Simulation summary

Within PBEsol, InTe (space group No. 140) (remark: doubtful) is found to have a lowest optical phonon at the zone centre (negative if imaginary) of -37.17 cm⁻¹.
Au4OS (space group P-43m) was studied in MACE-MPA-0 (machine-learned potential), where its lowest optical phonon at the zone centre (negative if imaginary) equals 35.89 cm⁻¹.
PdNi (space group No. 12) was studied in EAM (force field), where its lowest optical phonon at the zone centre (negative if imaginary) equals 85.79 cm⁻¹.
Within r²SCAN, MgAlCH (space group No. 123) is found to have a lowest optical phonon at the zone centre (negative if imaginary) of 199.3 cm⁻¹.
Within rev-vdW-DF2, SnGeS2 (space group No. 129) is found to have a lowest optical phonon at the zone centre (negative if imaginary) of -56.96 cm⁻¹.
MoTiN (space group No. 156) was studied in SevenNet-l3i5 (machine-learned potential), where its lowest optical phonon at the zone centre (negative if imaginary) equals 167.5 cm⁻¹.
Cu4ICl3 (space group P-43m) (-3% biaxial strain in the (111) plane, other dimensions held) was studied in PBEsol, where its lowest optical phonon at the zone centre (negative if imaginary) equals 39.00 cm⁻¹.
gamma-CuTi was studied in PET-OMat-S (machine-learned potential), where its lowest optical phonon at the zone centre (negative if imaginary) equals 173.3 cm⁻¹.
Within PET-OMat-S (machine-learned potential), GdPt2AgZn2 (space group Imm2) is found to have a lowest optical phonon at the zone centre (negative if imaginary) of 70.92 cm⁻¹.
ZrRuN2 (space group R-3m) (+2.4% shear strain between [0001] and [1-100]) was studied in PET-OMat-S (machine-learned potential), where its lowest optical phonon at the zone centre (negative if imaginary) equals 59.01 cm⁻¹.
Within PET-OMat-S (machine-learned potential), VTiO4 (space group No. 3) is found to have a lowest optical phonon at the zone centre (negative if imaginary) of -25.48 cm⁻¹.
Within PBE, Ge3Si (space group R3m) is found to have a lowest optical phonon at the zone centre (negative if imaginary) of 68.06 cm⁻¹.